Simulation summary

[HSE06 hybrid DFT] Si on C's site near the interface of SiO2 on the polar faces of 4H-SiC, 0.4 Å into the 4H-SiC from interface 2, the C face, (000-1), of 4H-SiC against SiO2, at a site bonded to 4 Si (remark: one site in one model; one charge is only metastable; includes a wider rearrangement of the stack; this method missed its lab check; includes rebonding): vertical +2-to-+1 level measured from the valence band maximum of 4H-SiC = 1.61 eV, reorganization energy in the final charge state, q = +2 → +1 = 2.66 eV, mass-weighted displacement ΔQ between charge states +2 and +1 = 12.0 amu^½ Å